Calculated properties

MoAs2 in C2/m (started as C2/m) was studied in WC, where its DOS within ~0.2 eV of E_F equals 0.347 states/eV per atom.

Within HSE06@PBE, ReAgS4 in I41/amd is found to have a theoretical minimum direct energy gap of 2.033 eV.

Within DFT (PBE), ScGa3O6 in R-3 (remark: doubtful: it includes the strain energy of another functional's geometry) is found to have a heat of formation of -2.2 eV/atom.

matlockite (PbFCl) in P4/nmm (+3% biaxial strain in the (001) plane, other dimensions held) was studied in GLLB-SC, where its harmonic mean of the directional hole effective masses equals 1.810 m_0.

Cr2WTiC2 in P4mm (+1.5% uniaxial strain along [110]) was studied in LAK, where its DOS within ~0.2 eV of E_F equals 0.552 states/eV per atom.

GaInPAs in Pm was studied in DFT (PBEsol), where its mean atomic volume equals 24 Å³/atom.

Within PBE+D3, MgBaC2O6 in R-3m (+2.25% biaxial strain in the (10-10) plane) (remark: doubtful) is found to have a harmonic mean of the directional hole effective masses of 1.948 m_0.

wurtzite GaP in P63mc was studied in GFN1-xTB (tight binding), where its B_0 equals 69 GPa. As measured, GaP (zincblende, F-43m) has a bulk modulus of 88 GPa.